First-principles data

SiO2/Si0.75Ge0.25(001) interface with the Si0.75Ge0.25 strained to Si, Si dangling bond (backed by two Si and one Ge, a centre of the Pb family) with added S near the interface, d_int = 0.9 Å (in Si0.75Ge0.25, from interface #1); TASK (remark: one site in one model; shallow levels aren't counted; a lower structure may be missing); stable charge state q for EF anywhere in the Si0.75Ge0.25 band gap -1 e
Sb on Si's site near the interface of pseudomorphic Si0.75Ge0.25 on Si(001), 2.1 Å deep in Si0.75Ge0.25, measured from interface 1, 4-fold coordinated by Si; HISS (remark: one site in one model; shallow levels aren't counted); stable charge state q for EF anywhere in the Si0.75Ge0.25 band gap 1 e